First-principles data

Compound & Symmetry & System & Functional & Remark & Energy of formation [eV/atom] & experiment \\
\hline
ordered Ni$_{2}$In$_{1.5}$Al$_{1.5}$ & #10 & - & MACE-MPA-0 (machine-learned potential) & - & -0.35 & - \\
DyVSb$_{3}$ & #57 & - & GGA-PBE & - & -0.50 & - \\
KBiTiO4 & P4/nmm & - & MACE-MPA-0 (machine-learned potential) & - & -2.26 & - \\
Zn$_{6}$SSe$_{5}$ & #156 & - & PET-MAD-S 1.6 (machine-learned potential) & - & -0.89 & - \\
ordered Mg$_{0.5}$Zn$_{0.5}$O & #166 & - & RPBE & - & -1.98 & - \\
TaTiSi$_{4}$ & #38 & - & PET-OMat-S (machine-learned potential) & - & -0.44 & - \\
Cs$_{2}$InSbBrCl$_{5}$ & #107 & - & PET-OMat-S (machine-learned potential) & - & -1.50 & - \\
Au$_{3}$Ag$_{3}$In$_{2}$ & #25 & - & GGA-PBEsol & - & -0.02 & - \\
Ge$_{2}$Ga$_{2}$Se$_{5}$ & #164 & - & rev-vdW-DF2 & - & -0.35 & - \\
TaTe$_{2}$ & #194 & - & PBE+D3(BJ) & - & -0.32 & - \\
double perovskite Ba$_{2}$CdOsO$_{6}$ & - & - & MACE-MPA-0 (machine-learned potential) & - & -1.97 & - \\
SrAl$_{2}$HfO$_{6}$ & #155 & - & SCAN & doubtful: it includes the strain energy of another functional's geometry & -3.37 & - \\
TaVO5 & C2/m & - & LAK & doubtful: it includes the strain energy of another functional's geometry & -2.77 & - \\
Hf$_{4}$AuAgAl$_{6}$ & #12 & - & MACE-MPA-0 (machine-learned potential) & - & -0.45 & - \\
TiHfGe2Si2 & C2 & - & GGA-PBE & doubtful: it includes the strain energy of another functional's geometry & -0.42 & - \\
MoO3-II & P21/m & - & LDA & doubtful: it includes the strain energy of another functional's geometry & -2.25 & MoO3 (orthorhombic MoO3 type, Pnma): formation enthalpy = -1.955 eV/atom (298 K) \\
Al$_{3}$Sn & #223 & - & GGA-PBE & - & 0.24 & - \\
ordered Cd$_{2}$P$_{3}$I$_{0.5}$Cl$_{0.5}$ & #5 & - & GGA-PBE & - & -0.32 & - \\
GeSc$_{2}$SeTe$_{3}$ & #44 & - & AM05 & - & -0.91 & - \\
ordered In$_{0.4}$Ga$_{0.2}$Al$_{0.4}$P & #44 & - & PET-OMat-S (machine-learned potential) & - & -0.42 & - \\
Ru4PbSi3 & R3 & - & GGA-PBEsol & - & -0.26 & - \\
MnCoGe2O6 & C2/c & - & PBE+U & - & -1.96 & - \\
ordered HTa$_{0.5}$Nb$_{0.5}$O$_{3}$ & #146 & - & MACE-MPA-0 (machine-learned potential) & - & -2.09 & - \\
LiLaZrTiO$_{6}$ & #10 & - & GGA-PBE & - & -3.07 & - \\
LiSbTi2S6 & R3 & - & SevenNet-l3i5 (machine-learned potential) & - & -1.00 & - \\
ordered Sn$_{0.5}$Ge$_{0.5}$ & #3 & - & GGA-PBE & doubtful: it includes the strain energy of another functional's geometry & 0.17 & - \\
SrGdCu$_{10}$ & #191 & - & SevenNet-0 (machine-learned potential) & - & -0.13 & - \\
Sr$_{2}$NbSnO$_{6}$ & #123 & - & GGA-PBEsol & - & -2.56 & - \\
KNaTiF$_{6}$ & #216 & - & GGA-PBEsol & doubtful: it includes the strain energy of another functional's geometry & -3.24 & - \\
cubic PbHfO3 & Pm-3m & started as Pmmm & AM05 & doubtful: it includes the strain energy of another functional's geometry & -2.49 & - \\
Li2MnGaO4 & C2 & - & PBE+U & - & -2.22 & - \\
PbBaZr2O6 & P4/mmm & - & GGA-PBEsol & - & -2.95 & - \\